Simulation summary

[r2SCAN+rVV10] O-covered Al(110) at a coverage of 2.2 O atoms/nm², starting from the clean surface, removal of one surface atom as AlO(g), 0.90 nm² slab cell (remark: not checked against measurements; an upper bound): E_rem, lowest value among the sites found, any ligands sourced from the surface = 5.71 eV
[RPBE//r2SCAN+rVV10] partially Cl-substituted Si(100)-(2×1):H (one H per dimer atom, 1.7 H nm⁻² exchanged for Cl), removal of one surface atom as SiCl2(g), 1.18 nm² slab cell (remark: not checked against measurements; an upper bound): E_rem, lowest value among the sites found, any ligands sourced from the surface = 4.38 eV
[RPBE//r2SCAN+rVV10] initially bare Cu(111), after adsorbing 4.6 Br per nm², removal of one surface atom as CuBr2(g), 0.66 nm² cell (remark: not checked against measurements; an upper bound): E_rem, lowest value among the sites found, any ligands sourced from the surface = 2.98 eV
[r2SCAN+rVV10] aminated monoclinic HfO2(001), with 3.8 bridging NH2 and 3.8 bridging OH per nm², after adsorbing 5.7 HCl per nm², removal of one surface atom as H2O(g), 1.05 nm² cell (remark: not checked against measurements; a rebuilt layer, which a real surface needn't reach; an upper bound; the starting surface has a lower form): E_rem, lowest value among the sites found, any ligands sourced from the surface = 1.76 eV
[RPBE//r2SCAN+rVV10] 4H-SiC(0001), with one H on each top Si atom, after adsorbing 24.4 O per nm², removal of one surface atom as SiO(g), 0.98 nm² slab cell (remark: not checked against measurements; a rebuilt layer, which a real surface needn't reach; an upper bound; on the hexagonally stacked one of this polytype's two terraces): E_rem, lowest value among the sites found, any ligands sourced from the surface = 7.01 eV
[rev-vdW-DF2//r2SCAN+rVV10] F-adsorbed GaN(10-10) (θ = 6.1 F/nm², initially adsorbate-free surface), removal of one surface atom as GaF3(g), 0.99 nm² slab cell (remark: not checked against measurements; a rebuilt layer, which a real surface needn't reach; an upper bound): E_rem, lowest value among the sites found, any ligands sourced from the surface = 3.29 eV
[RPBE//r2SCAN+rVV10] initially bare InP(110) surface at HCl coverage of 4.1 nm⁻², removal of one surface atom as PCl3(g), 1.47 nm² slab cell (remark: not checked against measurements; an upper bound): E_rem, lowest value among the sites found, any ligands sourced from the surface = 3.82 eV
[HSE06//r2SCAN+rVV10] initially bare Si0.5Ge0.5(100), with buckled dimers (p(2×2)), after adsorbing 6.5 HCl per nm², removal of one surface atom as GeCl4(g), 1.23 nm² slab cell (remark: not checked against measurements; a rebuilt layer, which a real surface needn't reach; an upper bound; one random arrangement of the alloy): E_rem, lowest value among the sites found, any ligands sourced from the surface = 3.92 eV
[rev-vdW-DF2//r2SCAN+rVV10] initially bare Ag(100), after adsorbing 9.0 Br per nm², removal of one surface atom as Ag(g), 1.33 nm² cell (remark: not checked against measurements; a rebuilt layer, which a real surface needn't reach; an upper bound): E_rem, lowest value among the sites found, any ligands sourced from the surface = 3.45 eV
[HSE06//r2SCAN+rVV10] a-InGaZnO4 with surface OH (rearranged structure) after OH → F exchange at 5.2 sites/nm², removal of one surface atom as InF3(g), 1.16 nm² slab cell (remark: not checked against measurements; an upper bound; one patch of a glass that a learned potential made): E_rem, lowest value among the sites found, any ligands sourced from the surface = 4.41 eV
[r2SCAN+rVV10] O-covered Ru(0001) at a coverage of 23.8 O atoms/nm², starting from the clean surface, removal of one surface atom as RuO4(g), 0.76 nm² slab cell (remark: not checked against measurements; a rebuilt layer, which a real surface needn't reach; an upper bound; r2SCAN+rVV10's magnetism here may be an artefact): E_rem, lowest value among the sites found, any ligands sourced from the surface = 2.66 eV
[RPBE//r2SCAN+rVV10] Br-covered Mo(110) at a coverage of 14.3 Br atoms/nm², starting from the clean surface, removal of one surface atom as MoBr4(g), 0.84 nm² slab cell (remark: not checked against measurements; a rebuilt layer, which a real surface needn't reach; an upper bound): E_rem, lowest value among the sites found, any ligands sourced from the surface = -2.09 eV